Computed values

CaAlSiH (No. 156), (0001) biaxial strain, ε = -1% by GLLB-SC -> electron effective mass 0.36 m0